Crystal & System & Theory & Remark & Minimum principal static relative permittivity & Intermediate principal static dielectric constant & Maximum static dielectric eigenvalue ε$_{max}$ \\
\hline
perovskite SrTiO3 with 2 Ta for Ti and 1 Sr vacancy in 8 formula units & lowest arrangement found, stress-free, space group P2, pseudocubic axes a ≤ b ≤ c, single domain at 0 K and fixed strain & DFT (PBEsol) & the same calculation in r2SCAN+rVV10 missed its lab check; a very soft mode makes the permittivity uncertain along one axis; the cell is polar, so this may be a frozen ferroelectric's response; omits the quantum motion that keeps real SrTiO3 non-polar & 59.5 & 309 & 415 \\